First-principles data

According to TASK, oxygen vacancy near the a-SiO₂/a-InGaZnO₄ interface (3.0 Å into the amorphous SiO2 from interface 2, at a site bonded to 2 Si) (remark: one site in one model; shallow levels aren't counted) has a stable charge across the gap of amorphous InGaZnO4 of 2 e.